antifluorite Li$_2$O, [001], [110] shear strain component = +2.25% | PET-OMat-S (machine-learned potential) | minimum optical phonon frequency ω$_{min}$ at the Γ point (imaginary modes negative) 418.6 cm^-1 | κ$_l$,avg (300 K) 19.59 W/(m K) | Tr(κ$_L$)/3 at room temperature with zero isotopic mass variance 20.22 W/(m K)